## YPbAsI2 [P-6m2]
HSE results
calculated E_gap: 1.19 eV